Simulation summary

SrAuAs (space group P-6m2), +2.4% biaxial strain in the (0001) plane, other dimensions held
functional: HSE03+SOC
electronic DOS in a window of about ±0.2 eV centered on the Fermi energy: 0.121 states/eV per atom
E_strain: 16.39 meV/atom
average of the two in-plane principal stresses (tension taken as positive): 4.192 GPa

Nb2GaC MAX phase, +0.5% uniaxial strain along [0001]
functional: DFT-HSE06
electronic DOS in a window of about ±0.2 eV centered on the Fermi energy: 0.334 states/eV per atom
E_strain: 0.195 meV/atom
uniaxial stress σ (positive in tension): 1.143 GPa

tetragonal FeRh2Al3 (space group No. 123), +3.6% shear strain between [100] and [001]
functional: OFR2
electronic DOS in a window of about ±0.2 eV centered on the Fermi energy: 0.439 states/eV per atom
E_strain: 6.744 meV/atom
shearing stress: 4.777 GPa

Ba2Zr2N5 (space group P4/mmm)
functional: DFT (LDA)
electronic DOS in a window of about ±0.2 eV centered on the Fermi energy: 0.658 states/eV per atom

orthorhombic Nb2VNi (space group No. 40), -0.8% uniaxial strain along [010]
functional: DFT-r2SCAN
electronic DOS in a window of about ±0.2 eV centered on the Fermi energy: 1.279 states/eV per atom
E_strain: 0.583 meV/atom
uniaxial stress σ (positive in tension): -1.631 GPa

tetragonal Ru7Pt (space group No. 123)
functional: DFT-PBEsol
electronic DOS in a window of about ±0.2 eV centered on the Fermi energy: 0.995 states/eV per atom

ψ-Au3In2
functional: TM
electronic DOS in a window of about ±0.2 eV centered on the Fermi energy: 0.274 states/eV per atom

cubic WCl3 (space group No. 221)
functional: AM05+SOC
remark: doubtful: a missing or small moment may come from starting with too little spin, or none
electronic DOS in a window of about ±0.2 eV centered on the Fermi energy: 0.930 states/eV per atom
⟨v_F⟩: 4.003 10⁵ m/s

trigonal TiMoSe2Te2 (space group No. 156), +1.6% biaxial strain in the (0001) plane
functional: r2SCAN+rVV10
remark: doubtful: the average over energy may be far from the value at the Fermi level itself, and can even change the other way
electronic DOS in a window of about ±0.2 eV centered on the Fermi energy: 0.276 states/eV per atom

monoclinic Cu2In3Au2 (space group No. 12)
functional: DFT-r2SCAN
electronic DOS in a window of about ±0.2 eV centered on the Fermi energy: 0.312 states/eV per atom

tetragonal Sc2Cu2Al (space group No. 127), on the lattice of Sc2Cu2In
functional: DFT-PBEsol
remark: doubtful
electronic DOS in a window of about ±0.2 eV centered on the Fermi energy: 0.750 states/eV per atom

monoclinic HfPd2CoSi4 (space group No. 6)
functional: DFT-HSE06
electronic DOS in a window of about ±0.2 eV centered on the Fermi energy: 0.215 states/eV per atom

orthorhombic WP2, +4.5% shear strain between [001] and [100]
functional: DFT-HSE06
electronic DOS in a window of about ±0.2 eV centered on the Fermi energy: 0.120 states/eV per atom

orthorhombic FeSnSi2 (space group No. 63), on the lattice of FeAlSi2
functional: DFT-PBEsol
electronic DOS in a window of about ±0.2 eV centered on the Fermi energy: 0.427 states/eV per atom

Sc2Te2S (space group R-3m)
functional: rev-vdW-DF2
electronic DOS in a window of about ±0.2 eV centered on the Fermi energy: 0.192 states/eV per atom

Ti2GaN MAX phase, +0.75% uniaxial strain along [0001]
functional: r2SCAN+D3(BJ)
electronic DOS in a window of about ±0.2 eV centered on the Fermi energy: 0.389 states/eV per atom
E_strain: 0.566 meV/atom
uniaxial stress σ (positive in tension): 1.937 GPa

rhombohedral PtAg6 (space group No. 166), at 10 GPa
functional: LDA (VWN)
electronic DOS in a window of about ±0.2 eV centered on the Fermi energy: 0.269 states/eV per atom

Mg2ZnAl (space group P63/mmc)
functional: DFT-PBEsol
electronic DOS in a window of about ±0.2 eV centered on the Fermi energy: 0.336 states/eV per atom

D03 Fe3Ge, no spin
functional: AM05
electronic DOS in a window of about ±0.2 eV centered on the Fermi energy: 3.132 states/eV per atom
⟨v_F⟩: 1.009 10⁵ m/s
E − E_FM (reference started ferromagnetic): 317.9 meV per Fe atom

orthorhombic Rh5Cu2 (space group No. 71), +2.4% uniaxial strain along [001]
functional: DFT-PBEsol
remark: doubtful: the average over energy may be far from the value at the Fermi level itself, and can even change the other way
electronic DOS in a window of about ±0.2 eV centered on the Fermi energy: 1.295 states/eV per atom

tetragonal Ru5CoNi2 (space group No. 139)
functional: DFT-PBEsol
remark: doubtful
electronic DOS in a window of about ±0.2 eV centered on the Fermi energy: 1.166 states/eV per atom

tetragonal CSi4 (space group No. 141)
functional: DFT-HSE06
electronic DOS in a window of about ±0.2 eV centered on the Fermi energy: 0.040 states/eV per atom
polycrystalline shear modulus in the Voigt-Reuss-Hill approximation: 86.53 GPa
Young's modulus (Voigt–Reuss–Hill average): 211.2 GPa
single-crystal elastic constant C11: 238.8 GPa
single-crystal elastic constant C12: 52.13 GPa
single-crystal elastic constant C13: 79.69 GPa

Zr2Ir2Al3Ga (space group Cm), +3% biaxial strain in the (010) plane, other dimensions held
functional: DFT-PBEsol
electronic DOS in a window of about ±0.2 eV centered on the Fermi energy: 0.473 states/eV per atom
E_strain: 28.11 meV/atom
average of the two in-plane principal stresses (tension taken as positive): 8.458 GPa

rhombohedral SnSb3 (space group No. 166), -1% uniaxial strain along [11-20]
functional: DFT (LDA)
electronic DOS in a window of about ±0.2 eV centered on the Fermi energy: 0.313 states/eV per atom

MoAs2 (space group C2/m), +3.6% biaxial strain in the (001) plane, other dimensions held
functional: SCAN+rVV10
electronic DOS in a window of about ±0.2 eV centered on the Fermi energy: 0.430 states/eV per atom

trigonal La2Au6Tl (space group No. 164), on the lattice of La2Au6Al
functional: DFT-r2SCAN
electronic DOS in a window of about ±0.2 eV centered on the Fermi energy: 0.417 states/eV per atom
polycrystalline shear modulus in the Voigt-Reuss-Hill approximation: 20.92 GPa
Young's modulus (Voigt–Reuss–Hill average): 59.39 GPa
single-crystal elastic constant C11: 139.1 GPa
single-crystal elastic constant C12: 102.4 GPa
single-crystal elastic constant C13: 116.7 GPa

tetragonal La4SnPbGe4 (space group No. 83)
functional: WC
electronic DOS in a window of about ±0.2 eV centered on the Fermi energy: 0.470 states/eV per atom

monoclinic ZrTa3Pt2Ge4 (space group No. 8), +0.5% uniaxial strain along [001]
functional: DFT-HSE06
electronic DOS in a window of about ±0.2 eV centered on the Fermi energy: 0.284 states/eV per atom
E_strain: 0.196 meV/atom
uniaxial stress σ (positive in tension): 0.614 GPa

orthorhombic Fe5Co2Ni (space group No. 35), -2% uniaxial strain along [100]
functional: DFT-PBEsol
electronic DOS in a window of about ±0.2 eV centered on the Fermi energy: 1.144 states/eV per atom
degree of spin polarisation around E_F: -32.11 %
largest single-site spin moment (m_max): 2.398 Bohr magnetons
E_strain: 1.449 meV/atom
uniaxial stress σ (positive in tension): -2.170 GPa

Cr3Pd (space group Pm-3n)
functional: MS-PBEl
electronic DOS in a window of about ±0.2 eV centered on the Fermi energy: 1.350 states/eV per atom

Co2Se3 (space group R-3)
functional: DFT-HSE06
electronic DOS in a window of about ±0.2 eV centered on the Fermi energy: 0.169 states/eV per atom
degree of spin polarisation around E_F: 34.18 %
largest single-site spin moment (m_max): 2.108 Bohr magnetons

tetragonal AgAl6Sn (space group No. 123), on the lattice of AgGa6Sn
functional: DFT-r2SCAN
remark: doubtful
electronic DOS in a window of about ±0.2 eV centered on the Fermi energy: 0.397 states/eV per atom